Calculations on an In atom (bonded to 5 O; to 6 O without the defect; 2.47 Å from the defect) at an O vacancy holding one H (charge -1; as H on metal; the missing O was bonded to 3 In and 1 Zn; nearest metals Zn at 1.6 Å, In at 2.0 Å, In at 2.3 Å, In at 2.5 Å and Ga at 3.6 Å) in InGaZnO₄ in the amorphous state with r²SCAN (remark: such values missed their lab check, which had only other elements; a learned potential made the glass; metals trap two of the electrons, and in HSE06 such forms are almost never as stable as charge +1) yield a ¹¹⁵In NMR quadrupolar coupling parameter C_Q of -211 MHz and a quadrupole asymmetry parameter η of 0.35.